Compound; Symmetry; Functional; Remark; Harmonic average of the effective mass of holes over crystal directions [mₑ]
LuRhF6; R-3; WC; doubtful; 4.437
YHCl2; P63/mmc; DFT (LDA); -; 1.503